We ran HSE06+D3(BJ) on a sheet of YbOBr (P4/nmm) (1 layer) and found that its cleaving energy is 0.52 J/m^2.

We ran PET-OMAD-S (machine-learned potential) on SrMgAuAg (R3m) and found that its single-crystal elastic constant C44 is 18.45 GPa, its ν_VRH is 0.269, its speed of sound (longitudinal, polycrystalline) is 3.174 km s⁻¹, its polycrystalline shear wave velocity is 1.785 km s⁻¹ and its Debye temperature derived from elastic moduli is 203.4 K.

We ran HSE06 hybrid DFT on O_N (next to 3 V and 3 W) in CrV2WN4 (P-6m2) (substituted fraction x = 1/16) (remark: doubtful: it includes the strain energy of another functional's geometry) and found that its energy of substitution is 0.17 eV.

We ran PET-OMat-S (machine-learned potential) on Ru2Ni3Pt5Pd2 (Imm2) and found that its polycrystalline shear wave velocity is 2.408 km s⁻¹ and its Debye temperature derived from elastic moduli is 332.1 K.

We ran GGA-PBEsol on Mg3Te2Se (Immm) and found that its polycrystalline shear wave velocity is 2.747 km s⁻¹ and its Debye temperature derived from elastic moduli is 314.4 K.

We ran BEEF-vdW on Sr8RhAu2 (C2/m) and found that its mean density of states in a window of roughly ±0.4 eV centred on EF is 0.738 states/eV per atom.

When a (11-20)-oriented film of IrCo2Ni (approx. thickness 8 Å, Pt instead of the outermost Co) is calculated with TM, the mean density of states in a window of roughly ±0.2 eV centred on EF is 1.240 states/eV per atom, the near-EF spin polarization is -38.71 % and the maximum site-projected spin moment is 1.864 μ_B.

We ran GGA-PBEsol on a (0001)-oriented surface of Pd2Sn3 (P63/mmc) (13.0 Å thick) and found that its WF is 4.01 eV.

We ran r2SCAN meta-GGA on NiCo (P2/m) and found that its mean bond length at the Co site for 12-fold coordination is 2.465 Å.

We ran r2SCAN+D3(BJ)-ATM on a (010)-oriented surface of SrSiO3 (Pna21) (5.6 Å thick) and found that its surface energy per unit area is 0.69 J/m^2.

When the (110) surface of NbV5W4 (P4/mmm) (8.6 Å film) is calculated with GGA-PBEsol, the mean density of states in a window of roughly ±0.2 eV centred on EF is 1.049 states/eV per atom.

We ran r2SCAN+SOC on a (11-20)-oriented surface of Ti4InBiN2 (P-6m2) (8.0 Å thick) (remark: doubtful: it includes the strain energy of another functional's geometry) and found that its surface energy per unit area is 1.33 J/m^2.